Calculated properties

## magnesium metasilicate post-perovskite (space group #63)
DFT-LDA results
calculated electronic band gap: 5.14 eV
experiment: MgSiO3 (enstatite, Pbca): band gap 8.8 eV (300 K, normal-incidence specular reflectance)

## defect zincblende Si3P4, +0.75% biaxial strain in the (110) plane
PBE0-1/3 results
calculated direct band gap: 2.192 eV

## Lu4CS3 (space group I4/mmm)
optB86b-vdW results
average volume per atom: 18.3 A^3/atom

## ordered Hf0.5Ti0.5S0.25Se1.75 (space group #156)
HSE06+D3(BJ) results
ΔH_f: -1.43 eV atom⁻¹